{"compound": "AlN", "system": "Ge-Be pair (Ge_Al–Be_Al), charge -1, spin 1/2, about Cs symmetry, nucleus: Al with 4 N at 1.86 to 1.90 Å, 3.16 Å from the atom with the most spin, mean of 2 alike", "method": "DD-PBE0 on HSE06 geometries", "remark": "this charge is never the stable one", "²⁷Al quadrupolar coupling constant [MHz]": 1.83, "spin-up minus spin-down electron count in the atom's Voronoi cell [electrons]": 0.011}
{"compound": "theta-Al₂O₃", "system": "Si-Si pair (Si_Al–Si_Al), charge -1, spin 1/2, on the Al site with 4 O at a mean 1.77 Å and the Al site with 6 O at a mean 1.93 Å, about Cs symmetry, nucleus: Al with 6 O at 1.82 to 2.05 Å, 4.78 Å from the atom with the most spin", "method": "DD-PBE0 on HSE06 geometries", "remark": "this charge is never the stable one", "²⁷Al quadrupolar coupling constant [MHz]": 5.13, "spin-up minus spin-down electron count in the atom's Voronoi cell [electrons]": 0.007}